DFT results

SrAl2Te4 in Fddd by the study of doping limits (r2SCAN+rVV10, against HSE06's band edges) => p-type Fermi-level pinning energy above the valence-band maximum 0.01 eV, n-type doping limit below the CBM 0.32 eV, larger of the n-type and p-type doping limits 0.32 eV
silicon monoselenide in Cmc21 by the study of doping limits (r2SCAN+rVV10, against HSE06's band edges) => p-type Fermi-level pinning energy above the valence-band maximum -1.34 eV